We ran r2SCAN+rVV10 on one scandium atom on an unsupported, defect-free monolayer of 1T-HfSe2 (remark: not checked against measurements) and found that its barrier to pass through the sheet from where it lands is 2.64 eV. We ran rev-vdW-DF2 on r2SCAN+rVV10 geometries on one O atom on free-standing single-layer 1H-WSe2 with an opposite-face Se divacancy of minimal separation (remark: r2SCAN+rVV10 missed the one such barrier measured; bonds of the sheet break open; only between two bound sites, not for getting free; assumes that the spin changes freely; leaving the opening costs more; partly strain, at r2SCAN+rVV10's lattice constant) and found that its barrier to pass through the sheet from where it lands is 1.74 eV. We ran RPBE on r2SCAN+rVV10 geometries on free-standing monolayer 1T-PtSe2 with one Pt vacancy and one adsorbed Ca atom (remark: not checked against measurements; the atom pulls one of the sheet's from its place; leaving the opening costs more) and found that its barrier to pass through the sheet from where it lands (from above) is 1.75 eV and its barrier to pass through the sheet from where it lands (from below) is 1.41 eV. When Zr adatom on a free-standing 1T-HfSe2 monolayer containing a single top-layer Se vacancy is calculated with RPBE on r2SCAN+rVV10 geometries (remark: not checked against measurements; may not be converged; a trap on the path costs more to leave; from below, a trap on the path costs more to leave; assumes that the spin changes freely), the barrier to pass through the sheet from where it lands (from above) is 1.56 eV and the barrier to pass through the sheet from where it lands (from below) is 1.74 eV. When a single K adatom on freestanding 1H-MoS2 monolayer with a vertical O_S + O_S substitutional pair is calculated with rev-vdW-DF2 on r2SCAN+rVV10 geometries (remark: not checked against measurements), the barrier to pass through the sheet from where it lands is 9.26 eV. When one Cr atom on free-standing monolayer 1T-ZrS2 with one S vacancy in the upper face is calculated with rev-vdW-DF2 on r2SCAN+rVV10 geometries (remark: not checked against measurements), the barrier to pass through the sheet from where it lands (from above) is 1.97 eV, the barrier to pass through the sheet from where it lands (from below) is 1.82 eV and the barrier to pass through the sheet from its deepest site is 2.02 eV. We ran rev-vdW-DF2 on r2SCAN+rVV10 geometries on isolated Cd atom on a suspended pristine GaS monolayer (remark: not checked against measurements) and found that its barrier to pass through the sheet from where it lands is 3.16 eV. We ran RPBE on r2SCAN+rVV10 geometries on one Sr atom on free-standing monolayer 1H-MoSe2 with one Mo vacancy (remark: not checked against measurements; a trap on the path costs more to leave; leaving the opening costs more) and found that its barrier to pass through the sheet from where it lands is 0.95 eV.